DFT results

amorphous indium gallium zinc oxide with an atomic ratio of In:Ga:Zn = 2:1:1, O atom (neighbours Zn at 1.90 Å (which has 4 O), Zn at 1.96 Å (4 O), In at 2.15 Å (5 O), In at 2.51 Å (6 O); 2.7 Å from the defect) at an O vacancy holding one H (charge +1; as H on metal; the missing O was bonded to 3 In and 1 Zn; nearest metals In at 1.9 Å, In at 2.5 Å, Zn at 2.6 Å, In at 2.7 Å and In at 3.3 Å)
functional: r²SCAN ΔSCF
remark: not checked against measurements; a learned potential made the glass; includes a lasting rearrangement of the glass; without the cell's charged background, about 0.2 eV higher per unit of positive charge
core-level O 1s binding-energy shift (relative to its element's mean in the defect-free film): 0.10 eV

alpha-quartz SiO2 (P3221), C on O's site next to Mg on Si's site, charge 0, spin 1, about C1 symmetry, nucleus: C with 1 O at 1.35 Å and 1 Si at 1.84 Å, part of the defect and with the most spin
functional: DD-PBE0 on HSE06 geometries
remark: the ground state is unsure
isotropic ¹³C hyperfine coupling a: 209 MHz
axial ¹³C hyperfine coupling b (A∥ = a + 2b): -39.6 MHz
net spin on the atom (in its Voronoi cell): 1.597 electrons

Be-substituted wurtzite ZnO (8.33% cation-site substitution), (0001) film, +1% biaxial strain, one Zn₄₄Be₄O₄₈ SQS
functional: r²SCAN+rVV10
effective coordination number of Zn: 4.0
mean bond length of Zn: 1.971 Å
effective coordination number of Be: 4.0
mean bond length of Be: 1.696 Å
effective coordination number of O: 3.8
mean bond length of O: 1.928 Å

amorphous Ta₂O₅ with 4.7 OH/nm², reaction O-Hf(NEtMe)3* + H2O → O-Hf(NEtMe)2(OH)* + HNEtMe (co-reactant's ligand exchange; following O-H* + Hf(NEtMe)4 → O-Hf(NEtMe)3* + HNEtMe; the grafted Hf is bonded to one O and one OH of the surface), 1.27 nm² supercell
functional: transition-state theory on ωB97M-V//r²SCAN+rVV10
remark: r2SCAN+rVV10 missed its lab check on barriers; a barrierless path may exist; a higher saddle may lie on the way; one patch of a glass that a learned potential made
log10 of the rate of crossing the barrier in s⁻¹ (from the gas at 1 Torr, per free site, 100 °C): 3.8
log10 of the rate of crossing the barrier in s⁻¹ (from the gas at 1 Torr, per free site, 200 °C): 3.3
log10 of the rate of crossing the barrier in s⁻¹ (from the gas at 1 Torr, per free site, 300 °C): 3.0
log10 of the rate of crossing the barrier in s⁻¹ (from the gas at 1 Torr, per free site, 400 °C): 2.8
log10 of the rate constant of crossing the barrier in s⁻¹ (from the adsorbed state, 100 °C): 5.1
log10 of the rate constant of crossing the barrier in s⁻¹ (from the adsorbed state, 200 °C): 6.6

gas-phase reaction VOCl3 + H2O → VOCl2(OH) + HCl
functional: CCSD(T)//PBE0-D3(BJ)
remark: not checked against measurements
reaction enthalpy at 298 K: 3.0 kJ/mol

homonuclear pair of neutral fluorine atoms in isolation, lowest electronic state found, head-on collision, vs. center-of-mass energy
functional: scalar-relativistic PBE0
remark: not checked against measurements
distance of closest approach (at 1000 eV): 0.2802 Å
distance of closest approach (at 3000 eV): 0.1561 Å

pristine Ru(0001), Cl atom (in Cl2Si; bonded to Si) of reacted Si2Cl6 (split into ClSi (on Ru), 3 × Cl (on Ru) and Cl2Si (on Ru)), surface coverage 0.99 nm⁻²
functional: r²SCAN ΔSCF on r²SCAN+rVV10 geometries
remark: its lab check passed, but had no case like this; other products may be lower
core-level Cl 2p3/2 binding energy (from the Fermi level, calibrated to one measured line): 199.06 eV

4H-SiC (P63mc), Be on Si's site, 4H polytype, hexagonal (h) Si site, charge -2, no free-carrier scattering, averaged over directions
functional: r²SCAN + T-matrix and Boltzmann transport
remark: this method missed its lab check on dopants that give free carriers; the defect's scattering is probably a little low; the change in the bonds probably reaches beyond the atoms calculated
lattice thermal conductivity at 300 K (1e17 defects/cm³): 429 W/(m K)
lattice thermal conductivity at 300 K (1e18 defects/cm³): 427 W/(m K)
lattice thermal conductivity at 300 K (1e19 defects/cm³): 415 W/(m K)
lattice thermal conductivity at 300 K (1e20 defects/cm³): 339 W/(m K)
lattice thermal conductivity at 300 K (1e21 defects/cm³): 182 W/(m K)

α-quartz GeO₂, Ge-site Y
functional: r2SCAN meta-GGA
remark: the spin is unsure
unpaired electrons (charge +3): 2
unpaired electrons (charge +1): 0.0
unpaired electrons (charge 0): 1
unpaired electrons (charge -1): 0.0
local moment on the Y atom (charge +3, in its PAW sphere): 0.01 μB

bare W(100), one impact of a neutral 15 eV He atom, incident along the normal, on a line that passes 1.19 Å from W at the top and 1.11 Å from W 1.5 Å below the top, slab at 0 K, depths below the host's highest atom, negative above it
functional: r²SCAN molecular dynamics
remark: one trajectory, not a mean
gain in potential energy (at 45.8 fs): 0.57 eV
gain in potential energy (at 91 fs): 0.95 eV

bare RuAl(110), surface Ru atom (bonded to 6 Al and 4 Ru, and to Cl of the adsorbate; level with the adsorbate-free surface's top heavy atom; one of 3 alike) beside reacted MoOCl4 (split into Cl3MoO (on Al and Ru) and Cl (on Al and Ru)), coverage 1.00 per nm²
functional: r²SCAN ΔSCF on r²SCAN+rVV10 geometries
remark: its lab check passed, but had no case like this; other products may be lower
core-level Ru 3d5/2 binding-energy shift (relative to the substrate's own line): -0.05 eV
initial-state part of the Ru 3d5/2 shift (relative to the substrate's own line): 0.07 eV
final-state (screening) part of the Ru 3d5/2 shift (relative to the substrate's own line): -0.12 eV

a Si dangling bond (backed by three O) near the interface of SiO2 on the polar faces of 4H-SiC, 4.6 Å into the amorphous SiO2 from interface 1, the Si face, (0001), of 4H-SiC against SiO2, total charge 0, reaction: Si-H + HCl → Si-Cl + H2
functional: RPBE
remark: one path at one site in one model; the products have a lower arrangement; not checked against measurements
reverse barrier: 2.12 eV
reaction energy (final less initial state): -0.77 eV

WSi₂ (I4/mmm, no. 139), Si-site Co
functional: r2SCAN meta-GGA
remark: not checked against measurements; may not be converged with the cell's size; the lone guest isn't fully relaxed
solution energy (against bulk Co and bulk Si): 1.73 eV

gaseous Ru(MeCp)(NH2), name: amido(methylcyclopentadienyl)ruthenium
functional: ωB97M-V//ωB97X-D3(BJ)
change in the cation's energy on relaxing from the neutral's geometry: -0.22 eV

monoclinic HfO2 (P21/c), interstitial Hf, charge +3, spin 1/2, about C1 symmetry, nucleus: O with 4 Hf at 2.04 to 2.22 Å, 2.04 Å from the atom with the most spin
functional: DD-PBE0 on HSE06 geometries
remark: the sign means little, as η is near 1
quadrupole coupling eQVzz/h of ¹⁷O: -1.65 MHz

amorphous Al₂O₃ with 7.2 OH groups/nm², surface O atom (bonded to H and 2 Al; donating an H bond to Cl; 2.4 Å below the adsorbate-free surface's top heavy atom) beside reacted SiMeCl3 (split into CH3Cl2Si (on O) and Cl (with no bond to the surface)), surface coverage 0.90 nm⁻²
functional: PBEsol ΔSCF on r²SCAN+rVV10 geometries
remark: its lab check passed, but had no case like this; one small patch, and a learned potential made the glass; the surface is metastable, as it has a lower form; other products may be lower
core-level O 1s binding energy (from the vacuum level of the adsorbate-free surface, calibrated to one measured line): 538.00 eV
core-level O 1s binding-energy shift (relative to the substrate's own line): 1.96 eV

gas-phase reaction SiI2(CH3)2 → SiI2CH3 + CH3
functional: a collision-limit estimate on CCSD(T)//PBE0-D3(BJ) with Lindemann falloff
remark: not checked against measurements
log10 of an upper bound on the rate constant in s⁻¹ (300 °C, in 100 Pa of N2): -14.7

gas-phase reaction Ru(acac)3 → Ru(acac)2(CH3) + CH3C(O)CHCO, acac: acetylacetonate
functional: rev-vdW-DF2//ωB97M-V
remark: the same calculation in ωB97M-V missed its lab check on main-group barriers; the saddle lies below the separated products; a bond opens before this saddle, over an unknown barrier
activation enthalpy at 298 K (one step): 193.8 kJ/mol

bare InP (001) slab with a mixed-dimer 2×4 reconstruction, reaction In(CH3)3(g) → In(CH3)2* + CH3* (dissociative adsorption; In(CH3)2 goes to the P atom and CH3 to the In atom) at the two atoms of one dimer (bare In and bare P), 2.77 nm² supercell
functional: r²SCAN+rVV10
Bader charge of the reacting P atom at the transition state: -0.98 e
Bader charge of the reacting C atom at the transition state: -0.47 e

CO₂/Rh(211) adsorption system
functional: detailed balance with unit sticking on r²SCAN+rVV10//rev-vdW-DF2
remark: the same calculation in rev-vdW-DF2 missed its lab check on binding energies; the slab's lower magnetic state isn't used
log10 of the desorption rate constant in s⁻¹ (200 °C): 5.5
log10 of the desorption rate constant in s⁻¹ (300 °C): 7.4
log10 of the desorption rate constant in s⁻¹ (400 °C): 8.7

gas-phase ligand exchange MoH2Cp2 + AlCl3 → MoH2CpCl + AlCpCl2
functional: transition-state theory with Eckart tunneling on ωB97M-V//ωB97X-D3(BJ)
remark: not checked against measurements; the pair may be trapped as a complex
log10 of the rate constant in cm³ molecule⁻¹ s⁻¹ (100 °C, high-pressure limit): -32.2
log10 of the rate constant in cm³ molecule⁻¹ s⁻¹ (200 °C, high-pressure limit): -26.9
log10 of the rate constant in cm³ molecule⁻¹ s⁻¹ (300 °C, high-pressure limit): -23.9
log10 of the rate constant in cm³ molecule⁻¹ s⁻¹ (400 °C, high-pressure limit): -22.4

gas-phase dissociative electron attachment e⁻ + SiF3(acac) → SiF3 + acac⁻, acac: acetylacetonato
functional: ωB97M-V//ωB97X-D3(BJ)
remark: not checked against measurements
thermochemical threshold energy at 0 K: 2.12 eV

bare Ir(111), As atom (bonded to 3 Ir of the surface) of reacted AsH3 (split into As (on Ir) and 3 × H (on Ir)), coverage 0.98 per nm²
functional: RPBE ΔSCF on r²SCAN+rVV10 geometries
remark: not checked against measurements; other products may be lower
core-level As 3d5/2 binding-energy shift (relative to As bonded to 3 H in gaseous AsH3, after adding the adsorbate-free surface's work function): -2.80 eV

isolated neutral Ne–Ru diatomic system, lowest electronic state found, classical scattering, repulsive part of the potential, vs. center-of-mass energy
functional: scalar-relativistic CCSD(T)
remark: not checked against measurements
momentum-transfer cross section (at 100 eV): 3.12 Å²
momentum-transfer cross section (at 300 eV): 1.80 Å²
momentum-transfer cross section (at 1000 eV): 0.914 Å²
momentum-transfer cross section (at 3000 eV): 0.430 Å²